Computed values

With AMSET without the carriers' screening of phonons (r2SCAN's bands fitted to HSE06's, with spin-orbit coupling), we obtain for AgZnInSe3 (Cm, No. 8) a mobility with 10¹⁹ electrons per cm³ at 900 K by AMSET of 106 cm²/(V s).